First-principles data

formula; space group; method; remark; computed extent of unoccupied surface states into the band gap [eV]; computed intrusion of filled surface bands into the bulk gap [eV]; computed part of the energy gap Eg taken up by surface states [eV]
HfMgN2; I4_1/amd; a search for surface states (r²SCAN); may differ on a face or cut of like energy; 0.00; 0.21; 0.21
Zn3HgS4; P-43m; a search for surface states (r²SCAN+rVV10); -; 0.00; 0.11; 0.11
zincblende GeSi; F-43m; a search for surface states (r²SCAN); may differ on a face or cut of like energy; 0.64; 0.00; 0.64
Al3GaN4; Cm; a search for surface states (r²SCAN); may differ on a face or cut of like energy; 0.83; 0.35; 1.18
GaInAg2Te2Se2; C2; a search for surface states (r²SCAN); may differ on a face or cut of like energy; 0.00; 0.00; 0.00
GaZn2CuTe4; I-42m; a search for surface states (r²SCAN+rVV10); may differ on a face or cut of like energy; 0.00; 0.00; 0.00
Hf3GeO8; I-42m; a search for surface states (r²SCAN); -; 0.41; 0.37; 0.77
stannite GaZn2CuS4; -; a search for surface states (r²SCAN); may differ on a face or cut of like energy; 0.00; 0.00; 0.00
pyrochlore cadmium pyroantimonate; -; a search for surface states (r²SCAN); may differ on a face or cut of like energy; 0.17; 0.92; 1.09
In5As3Se3; Pmm2; a search for surface states (r²SCAN); a learned potential puts a cut that couldn't be used 0.10 J/m² lower; 0.00; 0.00; 0.00
ZrOSe; P213; a search for surface states (r²SCAN); may differ on a face or cut of like energy; 0.03; 0.03; 0.06
Cd2Ge2As3P; C2; a search for surface states (r²SCAN); may differ on a face or cut of like energy; 0.00; 0.00; 0.00
CaTa2O6; Pm-3; a search for surface states (r²SCAN); "may differ on a face or cut of like energy; the crystal distorts in a learned potential"; 0.00; 0.20; 0.20
SnCdAg2SeS3; Cm; a search for surface states (r²SCAN+rVV10); "may differ on a face or cut of like energy; a learned potential puts a cut that couldn't be used 0.15 J/m² lower"; 0.00; 0.01; 0.01
MgCu2SiSe3S; Cm; a search for surface states (r²SCAN); -; 0.00; 0.00; 0.00
CdHg2MgS4; I-42m; a search for surface states (r²SCAN+rVV10); -; 0.00; 0.00; 0.00
Cu2B2SeS3; C2; a search for surface states (r²SCAN); may differ on a face or cut of like energy; 0.35; 0.00; 0.35
CaSr2TeO6; P2_1/c; a search for surface states (r²SCAN); may differ on a face or cut of like energy; 1.59; 0.73; 2.32
Ga2Cu2Te3Se; C2; a search for surface states (r²SCAN+rVV10); may differ on a face or cut of like energy; 0.00; 0.00; 0.00
SnGa2Te; I-42d; a search for surface states (r²SCAN+rVV10); "may differ on a face or cut of like energy; a narrow gap among heavy atoms, without spin-orbit coupling"; 0.00; 0.00; 0.00
MgGeP2; I-42d; a search for surface states (r²SCAN); may differ on a face or cut of like energy; 0.55; 0.00; 0.55
Sc2TeSe2; Immm; a search for surface states (r²SCAN); may differ on a face or cut of like energy; 0.00; 0.00; 0.00
InAsSe; Pnma; a search for surface states (r²SCAN+rVV10); -; 0.00; 0.00; 0.00
Pb2P2Se6 (lead selenohypodiphosphate); P2_1/c; a search for surface states (r²SCAN+rVV10); may differ on a face or cut of like energy; 0.05; 0.00; 0.05
pyrochlore scandium digermanate; -; a search for surface states (r²SCAN); -; 0.11; 1.21; 1.31
wurtzite-derived Mg2SbN3; -; a search for surface states (r²SCAN); -; 0.02; 0.02; 0.03
ZnO; F-43m; a search for surface states (r²SCAN); -; 0.00; 0.05; 0.05
AlGa3P4; I-42m; a search for surface states (r²SCAN); may differ on a face or cut of like energy; 0.48; 0.00; 0.48
CuDyOSe; P4/nmm; a search for surface states (r²SCAN); "may differ on a face or cut of like energy; 4f levels left out"; 0.00; 0.43; 0.43
Y4O4S3; Amm2; a search for surface states (r²SCAN); -; 0.28; 0.11; 0.39
ZnBa3O4; R-3c; a search for surface states (r²SCAN); -; 0.39; 0.00; 0.39
Mg2Si (dimagnesium silicide); Fm-3m; a search for surface states (r²SCAN); -; 0.00; 0.00; 0.00